Computed values

With BEEF-vdW, on RPBE's structures, we obtain for Sb₃Sc₅(011) [Pnma] an adsorption energy of O by BEEF-vdW of -3.74 eV.